Simulation summary

SnSi₈C (space group Cm, monoclinic), neutral vacant Si site (site 1 of 8), 30-site supercell by r²SCAN => mean outward shift of the defect site's first shell of neighbours 0.510 Å, largest shift of a host atom 0.745 Å